DFT results

AuAg (space group #166), Zn$_{Au}$, 25% Zn | DFT (PBE) | cell parameter a 2.905 angstrom | unit cell dimension c 14.40 angstrom | mean dopant-site bond length (CN = 12) 2.917 angstrom | change in cell volume per atom -2.251 %
Mg3CdZn2O6 (space group P3m1), Bi substituting for Mg (site 3 of 3), 1 in 9 | DFT (PBE) | cell parameter a 3.382 angstrom | unit cell dimension c 16.45 angstrom | mean dopant-site bond length (CN = 4) 2.301 angstrom | change in cell volume per atom 4.493 %
Hf$_{4}$TiN$_{5}$ (space group #139), Zr$_{Hf}$ (site 2 of 2), 1 in 20 | DFT (PBEsol) | cell parameter a 3.152 angstrom | unit cell dimension c 22.30 angstrom | mean dopant-site bond length (CN = 6) 2.250 angstrom | change in cell volume per atom 0.148 %
orthorhombic OsB$_{2}$ (space group #59), Mo$_{Os}$, 1 in 8 | DFT (PBEsol) | cell parameter a 2.879 angstrom | unit-cell edge length b 4.652 angstrom | unit cell dimension c 4.074 angstrom | mean dopant-site bond length (CN = 8) 2.226 angstrom | change in cell volume per atom -0.012 %